{"formula": "orthorhombic ordered Ta1.5Nb0.5V3Si3", "sg": "Amm2", "case": "W_Ta (next to 5 Si, 2 Ta and 8 V), 1 in 6", "xc": "DFT-HSE06", "density of states N(E) averaged over approximately EF ± 0.4 eV [states/eV per atom]": 0.432}
{"formula": "(100) orthorhombic VRh surface", "sg": "Cmmm", "case": "8.6 Å film", "xc": "r2SCAN+SOC", "surface formation energy [J/m²]": 3.08}
{"formula": "monoclinic ordered Ba0.25Sr0.5Ca0.25Se", "sg": "P2/m", "case": "Te_Se (next to 2 Ba, 1 Ca and 3 Sr), 1 in 16", "xc": "DFT-HSE06", "lattice parameter a [Å]": 7.736, "lattice parameter b [Å]": 4.473, "c-axis lattice parameter [Å]": 7.743, "⟨d⟩ from the doped site to its 6 NNs [Å]": 3.254, "relative change in mean atomic volume [%]": 1.354}
{"formula": "monoclinic In5Sn2Bi4", "sg": "P2/m", "case": "neutral V_Sn, 33-atom cell", "xc": "HISS", "remark": "doubtful", "density of states N(E) averaged over approximately EF ± 0.4 eV [states/eV per atom]": 0.407}
{"formula": "eta-carbide-type Ti4Cu2O", "case": "Fe_Ti (6-fold site), 1 in 16", "xc": "DFT-r2SCAN", "remark": "doubtful: the cells may be in different spin or electronic states, so their differences needn't come from the stated change", "energy of substitution [eV]": 0.77}
{"formula": "tetragonal La2AsSe", "sg": "P4/mmm", "xc": "HISS", "density of states N(E) averaged over approximately EF ± 0.2 eV [states/eV per atom]": 0.300, "average electron speed at the Fermi level [10⁵ m/s]": 8.502}
{"formula": "UNi2P2", "sg": "I4/mmm", "case": "(100) surface, 7.4 Å film", "xc": "DFT-PBEsol", "⟨dNN⟩ [Å]": 2.312, "slab thickness between the outermost nuclei [Å]": 5.756, "shortest interatomic distance d_min [Å]": 2.160}
{"formula": "hexagonal BaAg2Al", "sg": "P63/mmc", "xc": "DFT-r2SCAN", "cell volume per atom [A^3/atom]": 26.9}
{"formula": "cubic Mo6GaSi", "sg": "Pm-3", "case": "W_Mo, 1 in 24", "xc": "mBEEF", "density of states N(E) averaged over approximately EF ± 0.4 eV [states/eV per atom]": 0.454}
{"formula": "tetragonal SrPd2As4", "sg": "I4/mmm", "xc": "DFT-r2SCAN", "volumetric mass density [g/cm^3]": 6.150, "⟨dNN⟩ [Å]": 2.586, "lattice parameter a [Å]": 7.522, "c-axis lattice parameter [Å]": 5.727, "mean As–neighbor distance (4 nearest neighbors) [Å]": 2.466}
{"formula": "(001) orthorhombic Mg3PdAu surface", "sg": "Cmcm", "case": "9.4 Å film", "xc": "DFT-r2SCAN", "density of states N(E) averaged over approximately EF ± 0.2 eV [states/eV per atom]": 0.380}
{"formula": "Li2TlCl3", "case": "(010)-oriented film, about 8 Å thick (on the ordered crystal's own axes)", "xc": "optB88-vdW", "ionisation energy [eV]": 6.36}
{"formula": "(010) orthorhombic PdAu4Al surface", "sg": "Amm2", "case": "4.0 Å film", "xc": "EAM (force field)", "surface formation energy [J/m²]": 1.12}
{"formula": "Ta5Mo2", "case": "(001) film, about 14 Å thick ({310} on the underlying cubic axes), with V for the outermost Ta", "xc": "DFT (LDA)", "work function Φ [eV]": 3.57}
{"formula": "tetragonal Fe4CoPt2Ni", "sg": "P4mm", "xc": "MACE-MPA-0 (machine-learned potential)", "bulk modulus [GPa]": 195}
{"formula": "rhombohedral SrNiH6", "sg": "R-3m", "case": "neutral V_Sr, 32-atom cell", "xc": "DFT-HSE06", "calculated largest eigenvalue gap in the neighborhood of the Fermi level [eV]": 1.584, "calculated occupied-unoccupied gap [eV]": 0.000}